At the r²SCAN+D3(BJ)-ATM level, Cd substituting for Sc (14-fold site) in Mg4Sc3Ag in P4/mmm (1 in 12) shows a DOS within ~0.4 eV of EF of 0.721 states/eV per atom.
At the r²SCAN+SOC level, Bi substituting for Ba (site 2 of 2) in 9R-BaRuO3 in R-3m (1 in 6) shows a DOS within ~0.4 eV of EF of 0.525 states/eV per atom.